Formula, Symmetry, Theory, Spectral reflectance R(λ) at 450 nm [%], Spectral reflectance R(λ) at 550 nm [%], Spectral reflectance R(λ) at 633 nm [%], Spectral reflectance R(λ) at 650 nm [%]
Sn6As2Se3S, C2/m, r2SCAN+rVV10, 67, 69, 64, 63